DFT results

Cd15PbGe8Si8P32 [P1] / r2SCANh / total magnetic moment per atom 0.0 Bohr magnetons per atom
monoclinic Ag2CdSiTeSe3 [Cm, No. 8] / r2SCAN+rVV10 / total magnetic moment per atom 0.0 Bohr magnetons per atom
orthorhombic TiVO4(OH) [Pnma, No. 62] / r2SCAN+U+rVV10 / total magnetic moment per atom 0.0 Bohr magnetons per atom
cubic KLi2Sb [Fm-3m, No. 225] / r2SCAN+rVV10 / total magnetic moment per atom 0.0 Bohr magnetons per atom
tetragonal CsRu6Al4As2 [P4/mmm, No. 123] / r²SCAN / total magnetic moment per atom 0.0 Bohr magnetons per atom
monoclinic Ta2SbSe2 [P21/m, No. 11] / r2SCAN+rVV10 / total magnetic moment per atom 0.0 Bohr magnetons per atom
As2S9 [I213] / rev-vdW-DF2 / total magnetic moment per atom 0.0 Bohr magnetons per atom
tetragonal KCa4Y3ZrSb3Se4Cl [P4/nmm, No. 129] / LDA / total magnetic moment per atom 0.0 Bohr magnetons per atom
inverse perovskite Ca3PbO / r²SCAN / total magnetic moment per atom 0.0 Bohr magnetons per atom
orthorhombic TcCd7As16 [I222, No. 23] / r2SCAN+rVV10 / total magnetic moment per atom 0.0 Bohr magnetons per atom
triclinic Bi6As10O23 [P1, No. 1] / r²SCAN / total magnetic moment per atom 0.0 Bohr magnetons per atom
β-SnSe / optB86b-vdW / total magnetic moment per atom 0.0 Bohr magnetons per atom
trigonal SrCu2GeSe2S2 [P3121, No. 152] / r²SCAN / total magnetic moment per atom 0.0 Bohr magnetons per atom
orthorhombic ErScNi [Pnma, No. 62] / r²SCAN (remark: 4f moments left out) / total magnetic moment per atom 0.0 Bohr magnetons per atom
tetragonal TiAuGa2 [P4/mmm, No. 123] / r²SCAN / total magnetic moment per atom 0.0 Bohr magnetons per atom
orthorhombic Sr2Sc7Hf2In3C3O2 [Pmm2, No. 25] / r²SCAN (remark: the magnetic order is undecided) / total magnetic moment per atom 0.0 Bohr magnetons per atom
monoclinic Zn3FeTa2N6 [P21, No. 4] / r²SCAN / total magnetic moment per atom 0.0 Bohr magnetons per atom
monoclinic KBa3ZnTa3N8 [P21/c, No. 14] / r²SCAN / total magnetic moment per atom 0.0 Bohr magnetons per atom
tetragonal Rb2Ba10Si4O19 [P4/m, No. 83] / r²SCAN / total magnetic moment per atom 0.0 Bohr magnetons per atom
tetragonal Ti9Si12Se2S [I-4m2, No. 119] / r²SCAN / total magnetic moment per atom 0.0 Bohr magnetons per atom
monoclinic MgNiZrTi3O10 [P2/m, No. 10] / HSE / total magnetic moment per atom 0.0 Bohr magnetons per atom
monoclinic CoNiSi2 [P21/m, No. 11] / GGA-PBEsol / total magnetic moment per atom 0.0 Bohr magnetons per atom
rhombohedral ScSbO3 [R-3, No. 148] / r2SCAN+rVV10 / total magnetic moment per atom 0.0 Bohr magnetons per atom
orthorhombic NaAgAu2Ti2O6 [Cmcm, No. 63] / r²SCAN / total magnetic moment per atom 0.0 Bohr magnetons per atom
tetragonal Ba5BiSc2O7 [P4/mmm, No. 123] / r²SCAN / total magnetic moment per atom 0.0 Bohr magnetons per atom
orthorhombic Co2C [Pnnm, No. 58] / r²SCAN / total magnetic moment per atom 0.0 Bohr magnetons per atom
rhombohedral Cd12Zn4OTe15 [R3m, No. 160] / HSEsol / total magnetic moment per atom 0.0 Bohr magnetons per atom
orthorhombic Ta3Ru8Sn5 [Cmmm, No. 65] / r²SCAN / total magnetic moment per atom 0.0 Bohr magnetons per atom
Tl2RuO6 [P42/mnm] / r²SCAN / total magnetic moment per atom 0.0 Bohr magnetons per atom
tetragonal Rb2CaH2F2 [I4/mmm, No. 139] / r2SCAN+rVV10 / total magnetic moment per atom 0.0 Bohr magnetons per atom
Ge4Si5O18 [C2] / r²SCAN / total magnetic moment per atom 0.0 Bohr magnetons per atom
cubic AgAl5S8 [P4332, No. 212] / HSE / total magnetic moment per atom 0.0 Bohr magnetons per atom